formula  space group  system  theory  remark  result
ordered Hf$_{0.5}$Zr$_{0.5}$O$_{2}$  Pc  vacancy–N complex (V$_{O}$–N$_{O}$), polar orthorhombic phase, Hf and Zr in alternate (001) planes, charge 0, spin 1/2, on the O site with 1 Hf and 2 Zr at a mean 2.11 Å and the O site with 2 Hf and 2 Zr at a mean 2.19 Å, about C1 symmetry, nucleus: Hf with 6 O at 2.06 to 2.27 Å and 1 N at 2.15 Å, 6.39 Å from the atom with the most spin  HSE06  -  N↑ − N↓ in the atom's Voronoi cell 0.009 electrons; s-orbital spin population in the atom's PAW sphere 0.001 electrons; atomic p spin population ρ$_{p}$ (PAW sphere) 0.001 electrons; d-orbital spin population in the atom's PAW sphere 0.008 electrons
diamond cubic silicon  -  Se–Au complex (Se$_{Si}$–Au$_{Si}$), charge 0, spin 1/2, about Cs symmetry, nucleus: Si with 3 Si at 2.32 to 2.36 Å and 1 Au at 2.37 Å, 2.37 Å from the atom with the most spin, mean of 2 alike  DD-PBE0 on HSE06 geometries  sensitive to the k-mesh  N↑ − N↓ in the atom's Voronoi cell 0.173 electrons
baddeleyite-type hafnium oxide  -  Cu–Ca complex (Cu$_{i}$–Ca$_{Hf}$), charge +2, spin 1/2, about C1 symmetry, nucleus: Cu with 4 O at 1.80 to 1.83 Å, 1 Ca at 2.56 Å and 1 Hf at 2.60 Å, part of the defect, 3.86 Å from the atom with the most spin  HSE06  -  N↑ − N↓ in the atom's Voronoi cell -0.001 electrons; d-orbital spin population in the atom's PAW sphere -0.001 electrons
A-lanthanum oxide  -  vacancy–Sr complex (V$_{O}$–Sr$_{La}$), charge 0, spin 1/2, on the O site with 6 La at a mean 2.73 Å, about Cs symmetry, nucleus: La with 7 O at 2.35 to 2.73 Å, 3.82 Å from the atom with the most spin, mean of 2 alike  HSE06  -  N↑ − N↓ in the atom's Voronoi cell 0.001 electrons
beta-Ga2O3  C2/m  Sr on Ga's site, charge +2, spin 3/2, on the Ga site with 6 O at a mean 2.00 Å, about Cs symmetry, nucleus: Ga with 4 O at 1.83 to 1.92 Å, 4.67 Å from the atom with the most spin, mean of 2 alike  DD-PBE0 on HSE06 geometries  a lower, rearranged state exists; a state with opposed spins is lower; the ground state is unsure  N↑ − N↓ in the atom's Voronoi cell -0.004 electrons
tetragonal ZrSiO$_{4}$ (zirconium silicate)  I4$_{1}$/amd  P–F complex (P$_{Si}$–F$_{O}$), charge +1, spin 1/2, about Cs symmetry, nucleus: P with 3 O at 1.54 Å, part of the defect and with the most spin  DD-PBE0 on HSE06 geometries  this charge is never the stable one  N↑ − N↓ in the atom's Voronoi cell 0.500 electrons
alpha-quartz silica  -  vacancy–S complex (V$_{O}$–S$_{O}$), charge +1, spin 1/2, about C1 symmetry, nucleus: Si with 2 O at 1.61 to 1.63 Å and 1 S at 2.10 Å, with the most spin  PBEsol on HSE06 geometries  this charge is never the stable one  N↑ − N↓ in the atom's Voronoi cell 0.635 electrons
diamond-cubic germanium  -  N–C complex (N$_{Ge}$–C$_{Ge}$), at the measured lattice, charge -2, spin 1/2, about C1 symmetry, nucleus: Ge with 4 Ge at 2.46 to 2.52 Å, 5.59 Å from the atom with the most spin  HSE06  probably depends on the cell's size  N↑ − N↓ in the atom's Voronoi cell 0.028 electrons; s-orbital spin population in the atom's PAW sphere 0.004 electrons; atomic p spin population ρ$_{p}$ (PAW sphere) 0.014 electrons